r2SCAN+rVV10 gives AuCu4PO4 in P-1 a formation energy of -1.08 eV per atom.

r2SCAN+rVV10 predicts that ZrHfNi2S6 in P-3m1 has a formation energy of -1.22 eV per atom.